DFT results

Calculations on Zn(In)-Sn(In) in bixbyite indium oxide (charge +1, spin 1/2, on the In site with 6 O at a mean 2.19 Å and the In site with 6 O at a mean 2.19 Å, about C1 symmetry, nucleus: In with 6 O at 2.15 to 2.27 Å, 2.27 Å from the atom with the most spin) with PBEsol on HSE06 geometries (remark: a lower, rearranged state exists; the isotropic part lacks core polarization) yield an isotropic ¹¹⁵In hyperfine coupling a of -61.2 MHz and an axial ¹¹⁵In hyperfine coupling b (A∥ = a + 2b) of -1.57 MHz.